Computed values

1. Ba2As [Fm-3m]: GGA-PBEsol electron mean free path at 300 K 4.203 nm